Within HSEsol, a (0001) surface slab of MoV4 (~9 Å slab cut parallel to {111} of the cubic parent structure, with Nb occupying the outermost V sites) is found to have a D(E) averaged from about 0.2 eV below to about 0.2 eV above EF of 1.093 states/eV per atom. Within DFT (r2SCAN), BaFeMnP2(100) surface (I-4m2) (7.6 Å thick) is found to have a D(E) averaged from about 0.2 eV below to about 0.2 eV above EF of 0.390 states/eV per atom, a spin polarisation near the Fermi level of 52.36 % and a maximum site-projected spin moment of 3.147 μB.